When an O vacancy with one H inside, in amorphous InMgO (cation ratio In:Mg = 5:1) (charge +1, with H bonded to In at 1.79 Å, In at 2.29 Å, In at 2.33 Å, Mg at 2.34 Å, and 2.44 Å from the nearest O) is calculated with DFT-r2SCAN (remark: a learned potential made the glass; this method's wavenumbers just missed their lab check), the highest harmonic wavenumber of H is 1643 cm-1 and the Bader charge of H is -0.50 e.

We ran r²SCAN+rVV10 on one Ne atom in Ta2O5 glass (static, min.-energy site, 1 cell, d(center–nearest atom) = 2.82 Å in pristine glass, min. contact d(Ne···O) = 2.83 Å) (remark: a learned potential made the glass) and found that its harmonic wavenumber of the guest with the glass held still (highest mode) is 120 cm-1, its harmonic wavenumber of the guest with the glass held still (2nd highest mode) is 80 cm-1 and its harmonic wavenumber of the guest with the glass held still (3rd highest mode) is 50 cm-1.

We ran DFT-r2SCAN on a free-standing 1.17 nm thick (10-10) film of Ru (space group P63/mmc) (10 atomic layers, both faces Ru-terminated and cut 0.78 Å above the next layer, with 8.7 F atoms/nm² adsorbed in an ordered layer on the top face, 300 K, current along [1-210], by projection on atomic spheres) (remark: magnetic here, unlike the bulk, perhaps spuriously; functionals differ widely on its moments) and found that its share of the ballistic conductance (layer 6 from the top) is 8.3 %, its share of the ballistic conductance (layer 7 from the top) is 7.9 %, its share of the ballistic conductance (layer 8 from the top) is 9.3 %, its share of the ballistic conductance (layer 9 from the top) is 11.5 % and its share of the ballistic conductance (layer 10 from the top) is 11.1 %.

We ran DD-PBE0 on HSE06 geometries on the C_{O}-V_{O} associate in β-gallium oxide (charge -1, spin 1/2, on the O site with 3 Ga at a mean 1.91 Å and the O site with 4 Ga at a mean 2.01 Å, about Cs symmetry, nucleus: C with 4 Ga at 1.93 to 1.96 Å, part of the defect, 4.1 Å from the atom with the most spin) (remark: this charge is never the stable one) and found that its isotropic ¹³C hyperfine coupling a is 33.3 MHz, its axial ¹³C hyperfine coupling b (A∥ = a + 2b) is 5.03 MHz and its net spin on the atom (in its Voronoi cell) is 0.052 electrons.